DFT results

At the rVV10 level, HgO [P3_221] (remark: without LO-TO splitting) shows a highest optical phonon frequency at Γ of 510 cm^-1.

At the rVV10 level, VTi2Se6 [R-3] (remark: without LO-TO splitting) shows a highest optical phonon frequency at Γ of 285 cm^-1.